At the r2SCAN+rVV10 with HSE06 band edges level, the Ru (10-11)/1L-PtSe2 contact (remark: the sheet didn't stay whole; this method failed a lab check: a barrier's change between two contacts, against spectra) shows a Schottky barrier Φn of 1.20 eV and a Schottky barrier Φp of 0.539 eV.
According to r2SCAN+rVV10 with HSE06 band edges, a film of fcc Cu (100) on tetragonal Cu2HgGeS4 (001) (remark: this method failed a lab check: a barrier's change between two metals on one substrate) has a Schottky barrier Φn of -0.0856 eV and a Schottky barrier Φp of 1.17 eV.
At the r2SCAN+rVV10 with HSE06 band edges level, Ni (001) on a LaAlO3 (10−10) substrate shows a Schottky barrier Φn of 2.08 eV.
According to r2SCAN+rVV10 with HSE06 band edges, the Ag (111)/1L-WSi2N4 contact (remark: this method failed a lab check: a barrier's change between two contacts, against spectra) has a Schottky barrier Φn of 0.591 eV and a Schottky barrier Φp of 2.10 eV.
At the r2SCAN with HSE06 band edges level, Zr5Si3 on BeTe(001) (remark: this method failed a lab check: a barrier's change between two contacts on one III–V crystal; this method failed a lab check: a barrier's change between two nitrides or other such compounds on Si or Ge) shows a Schottky barrier Φn of 1.43 eV and a Schottky barrier Φp of 0.977 eV.
According to r2SCAN+rVV10 with HSE06 band edges, the graphite/1L-PtS2 contact (remark: this method failed a lab check: a barrier's change between two contacts, against spectra) has a Schottky barrier Φn of 0.456 eV and a Schottky barrier Φp of 2.19 eV.
At the r2SCAN+rVV10 with HSE06 band edges level, a film of orthorhombic Pd3Te2 (010) on cubic MgAl2O4 (110) (remark: this method failed a lab check: a barrier's change between two metals on one substrate) shows a Schottky barrier Φn of 3.56 eV and a Schottky barrier Φp of 3.71 eV.
According to r2SCAN+rVV10 with HSE06 band edges, a film of L21 Co2FeAl (110) on orthorhombic LaGaO3 (001), fit 2 (remark: this method failed a lab check: a barrier's change between two metals on one substrate) has a Schottky barrier Φn of 1.72 eV and a Schottky barrier Φp of 3.79 eV.
At the r2SCAN+rVV10 with HSE06 band edges level, Fm-3m Ag(111) on Fm-3m Li3Sb(111), fit 4 (remark: this method failed a lab check: a barrier's change between two metals on one substrate) shows a Schottky barrier Φn of 0.644 eV and a Schottky barrier Φp of 0.385 eV.
At the r2SCAN+rVV10 with HSE06 band edges level, a film of cubic CoAl (110) on cubic ScF3 (110) (remark: this method failed a lab check: a barrier's change between two metals on one substrate) shows a Schottky barrier Φn of 2.49 eV and a Schottky barrier Φp of 6.31 eV.
At the r2SCAN+rVV10 with HSE06 band edges level, a film of cubic Fe (100) on cubic MgAl2O4 (100), fit 2 (remark: this method failed a lab check: a barrier's change between two metals on one substrate) shows a Schottky barrier Φn of 3.05 eV and a Schottky barrier Φp of 4.22 eV.
At the r2SCAN+rVV10 with HSE06 band edges level, Fd-3m YNi2(110) on Imma SiB3(010) (remark: this method failed a lab check: a barrier's change between two metals on one substrate) shows a Schottky barrier Φn of 0.698 eV and a Schottky barrier Φp of 1.49 eV.
At the r2SCAN with HSE06 band edges level, Rh on Cd2SeTe(001) (remark: this method failed a lab check: a barrier's change between two contacts on one III–V crystal; this method failed a lab check: a barrier's change between two nitrides or other such compounds on Si or Ge) shows a Schottky barrier Φn of 0.222 eV and a Schottky barrier Φp of 0.874 eV.
At the r2SCAN+rVV10 with HSE06 band edges level, W (110) on an YAlO3 (100) substrate shows a Schottky barrier Φn of 3.05 eV.
At the r2SCAN+rVV10 with HSE06 band edges level, a film of rhombohedral Pt3Te4 (0001) on cubic C (110) (remark: this method failed a lab check: a barrier's change between two metals on one substrate) shows a Schottky barrier Φn of 3.73 eV and a Schottky barrier Φp of 1.58 eV.
At the r2SCAN+rVV10 with HSE06 band edges level, Fm-3m TiC(100) on P63mc AlN(10-10) (remark: this method failed a lab check: a barrier's change between two metals on one substrate) shows a Schottky barrier Φn of 2.70 eV and a Schottky barrier Φp of 2.94 eV.